Calculated properties

crystal	case	theory	remark	result
sinoite (N2OSi2)	substitutional Zn on the Si site, charge -1, spin 1/2, about C1 symmetry, nucleus: N with 3 Si at 1.72 to 1.73 Å, 2.72 Å from the atom with the most spin	r2SCAN on HSE06 geometries	in a test radical the isotropic part was over 25% off the all-electron value	isotropic ¹⁴N hyperfine coupling a 4.21 MHz; axial ¹⁴N hyperfine coupling b (A∥ = a + 2b) 3.60 MHz
beta-N4Si3	substitutional Sb on the N site, charge -1, spin 1/2, on the N site with 3 Si at a mean 1.74 Å, about Cs symmetry, nucleus: N with 3 Si at 1.73 to 1.77 Å, 3.09 Å from the atom with the most spin	hybrid DFT (HSE06)	this charge is never the stable one	isotropic ¹⁴N hyperfine coupling a 25.8 MHz; axial ¹⁴N hyperfine coupling b (A∥ = a + 2b) 1.78 MHz; quadrupole coupling eQVzz/h of ¹⁴N -2.27 MHz; field-gradient asymmetry η 0.11; net spin on the atom (in its Voronoi cell) 0.057 electrons; net s spin on the atom (in its PAW sphere) 0.008 electrons